Simulation summary

| Compound | Space group | Case | Theory | Remark | Result |
|---|---|---|---|---|---|
| Al(CH2CHCH2)(N(CH3)2)2/CoAl(110) (Al/Co-terminated) | - | - | rev-vdW-DF2 | the program warned about an electronic state | zero-point energy change on adsorption (ΔZPE) 0.01 eV; Bader net charge Q_ads -0.70 e; work function shift on adsorption at 1 adsorbate per 1.6 nm² -0.91 eV; highest harmonic wavenumber of the adsorbate 3008 1/cm |
| hexagonal wurtzite Al0.75Sc0.25N having Zn on 18.8% of its cation sites and compensating vacancies on 6.25% of its N sites | - | zero pressure, one Al27Sc12Zn9N45 SQS, single-domain state | DFT (r2SCAN) | not checked against measurements | piezoelectric coefficient e33 2.08 C m⁻²; piezoelectric coefficient e31 -0.51 C m⁻²; piezoelectric coefficient e15 -0.20 C m⁻²; effective e31 of a clamped film -1.70 C m⁻² |
| (111)-oriented silicon in which every top surface atom carries one H atom | - | etch step (*Si)SiHCl2 → *SiH + SiCl2(g) (SiCl2 leaving), lateral cell size: 1.15 nm² | RPBE//r2SCAN+rVV10 | r2SCAN+rVV10 missed its lab check on barriers | activation barrier 1.81 eV; ΔE‡_rev (adsorbed products → TS) 0.46 eV; ΔE_overall (maximum of later-state minus earlier-state energy, incl. desorption) 1.81 eV |
| aqueous equilibrium [Cu(H2O)4]⁺ + S2O3²⁻ ⇌ [Cu(S2O3)(H2O)3]⁻ + H2O | - | ligand, in any protonation state: thiosulfate | r2SCAN-D4/SMD//B3LYP-D4 with no outer waters | the same calculation in ωB97M-V/SMD missed its lab check; the method's mean absolute error on like measurements is 8.8 log units | binding constant expressed as log10 K at 25 °C 18.8 |
| Co(CO)3(NO)(ads) on clean Rh(111) | - | coverage 1.01 per nm², reacted: split into CoC2NO3 (on Rh) and CO (on Rh), 1 Co-C bond opened | vdW-DF2 | the same calculation in r2SCAN+rVV10 missed its lab check; other products may be lower | E_ads for reactive adsorption from the gas phase (negative if exothermic) -2.29 eV |
| cubic STO | Pm-3m | ruthenium replacing strontium (RuSr) | DFT (r2SCAN) | - | QTAIM charge of the Ru atom with the defect in the +3 charge state 1.93 e; QTAIM charge of the Ru atom with the defect in the +1 charge state 1.47 e; QTAIM charge of the Ru atom with the defect in the 0 charge state 1.15 e; QTAIM charge of the Ru atom with the defect in the -2 charge state 0.45 e |
| the reaction Rh(CH3)(PF3)2* → Rh(PF3)2* + CH3* on Al/Rh-terminated RhAl(110) | - | - | RPBE//rev-vdW-DF2 | this method puts whole depositions too far uphill | reaction energy E_rxn, non-interacting separate adsorbates -0.57 eV |
| aqueous cleavage of the Si-P bond of SiH2(OH)-PH2 (a cluster model of phosphorus-doped silicon) by F⁻ | - | with 3 extra explicit water molecules and 1 M etchant, via an associative route | r2SCAN-D4/SMD//B3LYP-D4 | this method missed its lab check; the change with temperature is unreliable | common logarithm of the transition-state theory (TST) rate per bond per second in 1 molar etchant at 80 °C 5.7 |
| bcc tungsten (110) junction with an approximately 10 Å thick melt-quenched W2B film at the interface | - | lowest-E of 3 small models, layers in order from the bottom up, parallel close-packed rows | DFT (r2SCAN) | this method missed its lab check; a learned potential made the glass; the film has reacted with the leads; it has moments that may be an artifact | minimum rigid work of separation over all cuts 6.28 J m-2; work of separation with relaxation, at the weakest rigid cut 5.45 J m-2; rigid W_sep between the lower W and the W2B 6.29 J m-2; rigid work of separation between the W2B and the upper W 6.86 J m-2 |
| an isolated pair of neutral C and Ne atoms | - | lowest electronic state found, relative to the separate atoms | scalar-relativistic Hartree-Fock | not checked against measurements | interatomic potential energy U(r) at r = 2.2 Å 0.209 eV; interatomic potential energy U(r) at r = 2.4 Å 0.100 eV |
| gaseous MgMe(NH2) | - | name: amido(methyl)magnesium | ωB97M-V//ωB97X-D3(BJ) | not checked against measurements; the ion is at best metastable | EA_adiab -0.01 eV; VDE (anion) 0.44 eV |
| H2* → 2 H* on EtCp-precovered Ir(111) (2.5 EtCp/nm²) | - | periodic surface cell of 1.61 square nanometres | r2SCAN+rVV10//rev-vdW-DF2 | the same calculation in rev-vdW-DF2 missed its lab check on clean surfaces' barriers; the saddle is mainly another motion than the bond's breaking; the clean surface's cell may differ in width; the clean surface's value is doubtful | change in transition-state energy from the clean surface, with both energies relative to the gas 0.29 eV |
| hydroxylated monoclinic HfO2(001), with 7.6 bridging OH per nm² | - | surface O atom (bonded to H and 2 Hf; accepting an H bond from O, donating an H bond to O; 0.2 Å below the adsorbate-free surface's top heavy atom) beside reacted acetic acid (split into C2H3O2 (on Hf) and H (on O)), coverage 0.95 per nm² | r2SCAN on r2SCAN+rVV10 geometries | other products may be lower | net Bader charge of the oxygen atom in the ground state -1.34 e; QTAIM charge of O in the presence of the core hole, including the hole's charge -0.83 e |
| amorphous InGaZnO4 with a low mass density of 5.24 g cm⁻³ | - | O atom (bonded to 1 In, 1 Ga and 1 Zn; 3.53 Å from the defect) at interstitial H (charge -1; as H on metal; nearest metals Ga at 1.5 Å, Ga at 2.8 Å, Zn at 3.0 Å, Ga at 3.1 Å and Zn at 3.7 Å) | LAK on r2SCAN geometries | such values missed their lab check; a learned potential made the glass; usually not the lowest form at this charge | ¹⁷O NMR quadrupolar coupling parameter C_Q 4.84 MHz |
| clean germanium (001) surface with a 2×1 reconstruction | - | reaction C (adatom) + Ge (top layer) → C (top layer) + Ge (adatom) (incorporation of an adatom), 2.56 nm² simulation cell | rev-vdW-DF2//r2SCAN+rVV10 | not checked against measurements; includes a rearrangement of the surface | incorporation energy (negative if favorable) -0.87 eV |
| ionizing electron–SiF(NH2) collision in the gas phase that yields the SiF cation, a neutral NH2 fragment and 2 free electrons | - | - | PBE0-D3(BJ)//ωB97X-D3(BJ) | not checked against measurements | thermochemical threshold at 0 K 12.03 eV |
| Ta (tantalum metal) | Im-3m | under (112)[-1-11] shear, all other stress components relaxed | DFT (r2SCAN) | - | initial shear modulus 57 GPa |
| reaction [Mn(H2O)6]²⁺ + C4H4O6²⁻ ⇌ [Mn(C4H4O6)(H2O)3] + 3 H2O in aqueous solution | - | ligand, in any protonation state: L-tartrate | ωB97M-V/C-PCM//B3LYP-D4 with no outer waters | the same calculation in ωB97M-V/SMD missed its lab check | binding constant expressed as log10 K at 25 °C 14.8 |
| Ru | P63/mmc | free-standing 0.64 nm thick (0001) film, 3 atomic layers, 300 K, current along [11-20] | RPBE on rescaled r2SCAN geometries | not checked against measurements | ballistic-limit G/W (chemical potential shift Δμ = -0.2 eV) 11.7 G₀/nm; ballistic-limit G/W (chemical potential shift Δμ = -0.1 eV) 12.1 G₀/nm; ballistic-limit G/W (chemical potential shift Δμ = +0.1 eV) 13.6 G₀/nm; ballistic-limit G/W (chemical potential shift Δμ = +0.2 eV) 14.0 G₀/nm |
| (101)-oriented α-cristobalite SiO2 with a single-silanol surface concentration of 4.9 × 10¹⁴ cm⁻² | - | C atom (in C4H9AlO; bonded to O and 2 C) of the adsorbed product of the step O-AlMe(OiPr)* + H → O-AlMe(OCMe2)* + H2 (earlier: AlMe2(OiPr) monomer binds at O-H and loses Me as CH4), surface concentration Γ = 0.61 nm⁻² | HSE06 ΔSCF on r2SCAN+rVV10 geometries | its lab check passed, but had no case like this; the product may have lower forms; about the mean of a spin-split line | C 1s core-electron binding energy (CEBE) from the adsorbate-free substrate's vacuum level on a scale anchored to one measured line 291.44 eV |
| 4H-silicon carbide | - | zinc replacing silicon (ZnSi), Wyckoff 2b site, 4-fold coordinated by C, mean neighbour distance 1.89 Å | DD-RSH-CAM | a charge may not be stable | E_ZPL (electron capture, initial charge -1) 1.93 eV; reorganization energy for electron capture by the q = -1 defect 0.36 eV; avg. phonon energy (e⁻ capture at q = -1) 77 meV; lower limit of the Huang-Rhys parameter for electron capture at q = -1 4.7; classical barrier for nonradiative electron capture in the -1 charge state 1.70 eV; luminescence band maximum for radiative capture of an electron by the defect with charge -1 1.57 eV |
| free pair of neutral helium and niobium atoms | - | lowest potential curve found, separated-atom asymptote set to zero | scalar-relativistic r2SCAN | not checked against measurements | interatomic potential energy U(r) at r = 0.3 Å 744.9 eV; interatomic potential energy U(r) at r = 0.35 Å 534.7 eV; interatomic potential energy U(r) at r = 0.4 Å 389.4 eV; interatomic potential energy U(r) at r = 0.45 Å 286.5 eV; interatomic potential energy U(r) at r = 0.5 Å 213.2 eV; interatomic potential energy U(r) at r = 0.6 Å 123.1 eV |
| AlN:Zn,Zr (12.5 and 12.5 cat%, respectively), layered hexagonal structure with the layers fixed flat | - | zero stress, one Al36Zn6Zr6N48 special quasirandom structure (SQS) | DFT (r2SCAN) | not checked against measurements | cell parameter a 3.368 Å; c-axis length 4.324 Å |
| free pair of neutral chlorine and xenon atoms | - | lowest potential curve found, separated-atom asymptote set to zero | scalar-relativistic CCSD(T) | not checked against measurements | interatomic potential energy U(r) at r = 1.5 Å 27.32 eV; interatomic potential energy U(r) at r = 1.6 Å 19.01 eV; interatomic potential energy U(r) at r = 1.8 Å 9.322 eV; interatomic potential energy U(r) at r = 2 Å 4.423 eV; interatomic potential energy U(r) at r = 2.2 Å 1.983 eV; interatomic potential energy U(r) at r = 2.4 Å 0.825 eV |
| electron ionization of gaseous ZnCl2(AsH3) with neutral loss of ZnCl2 to leave AsH3⁺ and 2 free electrons | - | - | r2SCAN-D4//ωB97X-D3(BJ) | not checked against measurements | thermochemical threshold at 0 K 10.05 eV |
| Pb2ZrTiO6 | R3m | Sb on Ti's site | DFT (r2SCAN) | - | number of unpaired electrons per defect of charge +1 0.0; number of unpaired electrons per defect of charge 0 1 |
| bond scission of adsorbed CH2C(O)CC(CH)O that gives CH2C(O)CC(C)O* and H* on molybdenum (110) | - | - | optB88-vdW//rev-vdW-DF2 | the same calculation in rev-vdW-DF2 missed its lab check | Ea from the adsorbed reactant 0.82 eV |
| gas-phase dissociation TaCl4(OiPr) → TaCl3(OiPr) + Cl | - | - | PBE0-D3(BJ)//ωB97X-D3(BJ) | not checked against measurements | bond strength (BDE, 0 K) 3.92 eV |
| freestanding (100)-oriented rutile TiO2 (P42/mnm) film 6 cation layers thick | - | 8 adsorbed H2O per face in a 2×2 cell (54 Å²) | r2SCAN on r2SCAN+rVV10 geometries | the same calculation in r2SCAN+rVV10 missed its lab check | surface energy (mean of both faces, relative to the crystal and free H2O at 0 K) -0.99 J m-2; integral adsorption energy per H2O, starting from the uncovered film (negative for exothermic uptake) -0.806 eV |
| CClBr + H⁺ + 2e⁻ channel in the electron ionization of gas-phase CHClBr | - | - | ωB97M-V//ωB97X-D3(BJ) | not checked against measurements | thermochemical threshold at 0 K 17.13 eV |
| Al(CH3CH(CH2)CH3)2F* → Al(CH3CH(CH2)CH3)2* + F* on the Al-terminated γ-TiAl(110) surface | - | - | optB88-vdW//rev-vdW-DF2 | this method puts whole depositions too far uphill | reaction energy E_rxn, non-interacting separate adsorbates 0.44 eV |
| Ge–H oxidation reaction between the germanium model cluster GeH(GeH3)F-H and H2O2 in water | - | 3 additional explicit water molecules, 1 M etchant, stepwise oxidation | LC-ωPBE-D3(BJ)/SMD//B3LYP-D4 | this method missed its lab check; the change with temperature is unreliable; ωB97M-V's barriers for Ge and SiGe are far above those from measured etch rates | common logarithm of the transition-state theory (TST) rate per bond per second in 1 molar etchant at 80 °C -12.9 |